Simulation summary

[r²SCAN] AgAuZn5 (Imma, No. 74): Ag 4d PDOS at E_F (states/eV/Ag atom) = 0.030, Au 5d PDOS at E_F (states/eV/Au atom) = 0.044, Zn 3d PDOS at E_F (states/eV/Zn atom) = 0.004
[r²SCAN] SrPtGa3 (Cmcm, No. 63): bulk elastic modulus = 80 GPa
[r2SCAN+rVV10 shifted to the HSE06 gap] C12H16N4O6S (P21, No. 4): 589 nm refractive index along an indicatrix axis inclined at 43° to a = 1.57, index of refraction for b-polarized light (589 nm) = 1.86, principal index of refraction at λ = 589 nm with vibration direction 30° from c = 1.90
[r2SCAN+rVV10] C10H20CdN10O10 (P-1, No. 2): B/G = 3.43, longitudinal sound velocity = 4.22 km/s, sound velocity v_T (shear mode) = 1.93 km/s, average speed of sound = 2.18 km/s, characteristic Debye temperature Θ = 310 K, minimum lattice thermal conductivity κ_min = 1.0 W/m·K
[r²SCAN] Sc2GaSi (P21/m): absorptive part of the interband relative permittivity at 3 eV = 13, absorptive part of the interband relative permittivity at 5 eV = 11
[r²SCAN] UPdCu4 (F-43m, No. 216): Bader partial charge averaged over U sites = 1.47 e, Bader partial charge averaged over Pd sites = -0.63 e, Bader partial charge averaged over Cu sites = -0.21 e
[r2SCAN+U] BaMnO3 (P-6m2, No. 187): net magnetization = 0.00 μB per atom
[r²SCAN] YTiMnSi2 (I-4m2, No. 119): ΔE_f = -0.70 eV/atom